K2Ni12As7 (P-6) (structure optimized with r2SCAN) was studied in PBEsol + Boltzmann transport with a constant mean free path (remark: the same calculation in r2SCAN missed its lab check; the mean Hall coefficient's sign depends on the scattering that is assumed; so anisotropic that a polycrystal's value can lie far from the mean), where its apparent carrier density from the size of the mean Hall coefficient at 295 K equals 3.73 ×10²² cm⁻³ and its Hall mobility at 295 K per nm of mean free path equals 0.801 cm²/(V s).
RbCu4S3 (P4/mmm) (structure optimized with r2SCAN) was studied in HSE06 + Boltzmann transport with a constant mean free path (remark: the same calculation in r2SCAN missed its lab check; so anisotropic that a polycrystal's value can lie far from the mean), where its apparent carrier density from the size of the mean Hall coefficient at 295 K equals 0.654 ×10²² cm⁻³ and its Hall mobility at 295 K per nm of mean free path equals 3.16 cm²/(V s).
Within r²SCAN with spin–orbit coupling + Boltzmann transport with a constant mean free path, BaMg2Ge2 (I4/mmm) (structure optimized with r2SCAN) (remark: the same calculation in r2SCAN missed its lab check; the mean Hall coefficient's sign depends on the scattering that is assumed) is found to have an apparent carrier density from the size of the mean Hall coefficient at 295 K of 7.89 ×10²² cm⁻³ and a Hall mobility at 295 K per nm of mean free path of 0.125 cm²/(V s).
Ni2ScAl (Fm-3m) (r2SCAN structure) was studied in LAK + Boltzmann transport with a constant mean free path (remark: the same calculation in r2SCAN missed its lab check), where its apparent carrier density from the size of the mean Hall coefficient at 295 K equals 4.85 ×10²² cm⁻³ and its Hall mobility at 295 K per nm of mean free path equals 1.42 cm²/(V s).
stage-1 RbC8 (r²SCAN geometry, a < b < c setting) was studied in r²SCAN + Boltzmann transport with a constant mean free path (remark: this method missed its lab check; so anisotropic that a polycrystal's value can lie far from the mean), where its apparent carrier density from the size of the mean Hall coefficient at 295 K equals 1.65 ×10²² cm⁻³ and its Hall mobility at 295 K per nm of mean free path equals 1.73 cm²/(V s).
Ti3Ni4 (R-3) (r2SCAN structure) was studied in LAK + Boltzmann transport with a constant mean free path (remark: the same calculation in r2SCAN missed its lab check), where its apparent carrier density from the size of the mean Hall coefficient at 295 K equals 2.93 ×10²² cm⁻³ and its Hall mobility at 295 K per nm of mean free path equals 1.19 cm²/(V s).
Within r²SCAN + Boltzmann transport with a constant mean free path, CaIrIn4 (Pmma) (r2SCAN structure, axes b < c < a) (remark: this method missed its lab check) is found to have an apparent carrier density from the size of the mean Hall coefficient at 295 K of 0.937 ×10²² cm⁻³ and a Hall mobility at 295 K per nm of mean free path of 2.22 cm²/(V s).
Within r²SCAN with spin–orbit coupling + Boltzmann transport with a constant mean free path, TiIrSi (Pnma) (r2SCAN structure, axes b < a < c) (remark: the same calculation in r2SCAN missed its lab check) is found to have an apparent carrier density from the size of the mean Hall coefficient at 295 K of 5.05 ×10²² cm⁻³ and a Hall mobility at 295 K per nm of mean free path of 0.652 cm²/(V s).
hexagonal WC (structure optimized with r2SCAN) was studied in r²SCAN with spin–orbit coupling + Boltzmann transport with a constant mean free path (remark: the same calculation in r2SCAN missed its lab check), where its apparent carrier density from the size of the mean Hall coefficient at 295 K equals 0.501 ×10²² cm⁻³ and its Hall mobility at 295 K per nm of mean free path equals 3.95 cm²/(V s).
La3Pd4Ge4 (Immm) (r²SCAN geometry, a < b < c setting) was studied in r²SCAN + Boltzmann transport with a constant mean free path (remark: this method missed its lab check; so anisotropic that a polycrystal's value can lie far from the mean), where its apparent carrier density from the size of the mean Hall coefficient at 295 K equals 3.04 ×10²² cm⁻³ and its Hall mobility at 295 K per nm of mean free path equals 1.16 cm²/(V s).
Within HSE06 + Boltzmann transport with a constant mean free path, YRhSn (P-62m) (r2SCAN structure) (remark: the same calculation in r2SCAN missed its lab check; so anisotropic that a polycrystal's value can lie far from the mean) is found to have an apparent carrier density from the size of the mean Hall coefficient at 295 K of 2.11 ×10²² cm⁻³ and a Hall mobility at 295 K per nm of mean free path of 1.40 cm²/(V s).
LiNi2Si (Fm-3m) (structure optimized with r2SCAN) was studied in LAK + Boltzmann transport with a constant mean free path (remark: the same calculation in r2SCAN missed its lab check), where its apparent carrier density from the size of the mean Hall coefficient at 295 K equals 53.7 ×10²² cm⁻³ and its Hall mobility at 295 K per nm of mean free path equals 0.182 cm²/(V s).
Nb4N5 (I4/m) (structure optimized with r2SCAN) was studied in r²SCAN + Boltzmann transport with a constant mean free path (remark: this method missed its lab check; so anisotropic that a polycrystal's value can lie far from the mean), where its apparent carrier density from the size of the mean Hall coefficient at 295 K equals 1.15 ×10²² cm⁻³.
CaF2-type CoSi2 (structure optimized with r2SCAN) was studied in LAK + Boltzmann transport with a constant mean free path (remark: the same calculation in r2SCAN missed its lab check), where its apparent carrier density from the size of the mean Hall coefficient at 295 K equals 2.79 ×10²² cm⁻³ and its Hall mobility at 295 K per nm of mean free path equals 2.38 cm²/(V s).
Within PBEsol + Boltzmann transport with a constant mean free path, LiPt3B (P-62m) (structure optimized with r2SCAN) (remark: the same calculation in r2SCAN missed its lab check; so anisotropic that a polycrystal's value can lie far from the mean) is found to have an apparent carrier density from the size of the mean Hall coefficient at 295 K of 24.8 ×10²² cm⁻³ and a Hall mobility at 295 K per nm of mean free path of 0.195 cm²/(V s).
Within HSE06 + Boltzmann transport with a constant mean free path, SrNiSi3 (I4mm) (structure optimized with r2SCAN) (remark: the same calculation in r2SCAN missed its lab check) is found to have an apparent carrier density from the size of the mean Hall coefficient at 295 K of 7.08 ×10²² cm⁻³ and a Hall mobility at 295 K per nm of mean free path of 0.576 cm²/(V s).